| Formula | Space group | Functional | Remark | Curie–Weiss θ [K] | experiment |
|---|---|---|---|---|---|
| cubic Ba$_2$SrIrO$_6$ | No. 225 | r2SCAN meta-GGA | - | -279 | - |
| hexagonal Ti$_5$In | No. 189 | r2SCAN meta-GGA | - | 92 | - |
| NiCr2O4 | Ima2 | r2SCAN meta-GGA | - | -382 | NiCr2O4 (spinel, Fd-3m): Curie-Weiss temperature -570 K |
| RhRuO4 | Cmmm | r2SCAN meta-GGA | The state that began with all its spins parallel has lost its moments, and lies 13 meV per spin above this order in r2SCAN, which is far less than parallel spins do in the model. So its spins don't follow the model, and none of these values can be relied on | -55 | - |
| tetragonal ZrMn$_4$Si$_2$ | No. 136 | r2SCAN meta-GGA | - | -1420 | - |
| cubic HfTaZn$_4$ | No. 216 | r2SCAN meta-GGA | The state that began with all its spins parallel has moments of quite other sizes, and lies 20 meV per spin above this order in r2SCAN, which is far more than in the model. So its spins don't follow the model, and none of these values can be relied on | 124 | - |
| monoclinic La$_4$FeZn | No. 15 | r2SCAN meta-GGA | - | 744 | - |
| orthorhombic Na$_2$EuInSb$_2$ | No. 26 | r2SCAN+U | - | -11 | - |